First-principles data

According to r2SCAN, BiAgCs2Cl6 double perovskite has a harmonic mean of the directional hole effective masses of 0.437 m₀.

At the PBEsol level, CsICl2 (R-3m) shows a harmonic mean of the directional hole effective masses of 1.314 m₀.

At the GLLB-SC level, MgGeO3 ilmenite (at 8 GPa) shows a harmonic mean of the directional hole effective masses of 2.229 m₀.

According to PBEsol, wolframite InTaO4 (P2/c) has a harmonic mean of the directional hole effective masses of 1.981 m₀, a G_Hill of 71.48 GPa, a VRH Young's modulus of 189.5 GPa, a VRH Poisson's ratio of 0.326 and an aggregate compressional wave velocity V_P of 5.798 km/s.

At the PBEsol level, Al3PAs2 (P3m1) (+1% biaxial strain in the (10-10) plane) shows a harmonic mean of the directional hole effective masses of 0.273 m₀, an E(ε) − E(0) of 2.010 meV atom⁻¹ and an average in-plane stress (tensile positive) of 1.471 GPa.

At the PBEsol level, AlGaInN3 (P3m1) (remark: doubtful) shows a harmonic mean of the directional hole effective masses of 0.379 m₀.

According to PBEsol+D3, cubic CdS (F-43m) has a harmonic mean of the directional hole effective masses of 0.296 m₀. As measured, CdS (P63mc) has a hole mass of 0.81 m_e (300 K).

According to GLLB-SC, B1 LiF (at 12 GPa) (remark: doubtful: the pseudopotential, basis or grid may have caused an error) has a harmonic mean of the directional hole effective masses of 0.033 m₀.

According to PBEsol, delafossite CuGaO2 (R-3m) (remark: doubtful) has a harmonic mean of the directional hole effective masses of 1.562 m₀.

According to r2SCAN, AuCs (Pm-3m) (-1.2% uniaxial strain along [001]) has a harmonic mean of the directional hole effective masses of 0.180 m₀.

At the r2SCAN level, Mg2GeO4 (Fd-3m) (+1.5% biaxial strain in the (001) plane) (remark: doubtful) shows a harmonic mean of the directional hole effective masses of 0.963 m₀.

According to r2SCAN, rock-salt AgCl (Fm-3m) (at 2 GPa) has a harmonic mean of the directional hole effective masses of 0.679 m₀.